Simulation summary

transition-state theory on rev-vdW-DF2//r2SCAN+rVV10 (no better than guessing on published processes) run on clean W(110) vs. a-Si3N4 bearing 4.3 NH2/nm² and 4.3 NH/nm², initial uptake of MoCl5 after the inhibitor p-toluidine (100 Pa; a full layer wherever it stays), p_precursor = 10 Pa (remark: this method missed its lab check on sticking probabilities; first steps on ideal surfaces, not a film's selectivity; one patch of a glass that a learned potential made; the slab has a lower form; this approach missed its lab check on selectivity; uptake on Si3N4 may be too high; uptake on W(110) may be too high) finished: log10 of the uptake rate ratio of W(110) to Si3N4 at 250 °C = 0.0, log10 of the uptake rate ratio of W(110) to Si3N4 at 400 °C = 0.5